Computed values

Within PBEsol+D3(BJ), a freestanding sheet of MgGeBr6 [R3, no. 146] (1L) is found to have an electron affinity of 5.44 eV.